[r2SCAN+rVV10] bilayer of α-In2Se3 (fourfold side up) on α-In2Se3 (fourfold side down) midway between AbBcA BcAaB and AbBcA CaBbC stacking, sites labeled bottom to top, uppercase for anions and lowercase for cations (remark: not checked against measurements): energy relative to AbBcA BcAaB stacking = 24.39 meV per unit cell, interlayer spacing between the facing atomic planes = 3.214 Å